First-principles data

Task: estimate the PBE+D3(BJ) result for GeS2 in Pa-3.
Answer: density of states within about 0.4 eV of the Fermi level 0.399 states/eV per atom, shear modulus (Hill average) 21.69 GPa, Young's modulus (Hill average) 59.92 GPa, energy relative to the I-42d structure 325.5 meV/atom and Poisson's ratio (Hill average) 0.382
In experiments on GeS2 (amorphous), the shear modulus is 8.9 GPa and the Young's modulus is 20 GPa.

Q: What does DFT-PBE give for a sheet of WPBr (remark: doubtful)?
A: The ionization potential is 5.89 eV.

Q: What does DFT-PBEsol give for Ca3PSb in Pmm2, #25?
A: The volume is 33.7 Å³/atom.

Q: What does PBE+D3(BJ) give for Hf2SSe3 in P3m1 (-1% biaxial strain in the (0001) plane)?
A: The volume is 23.3 Å³/atom.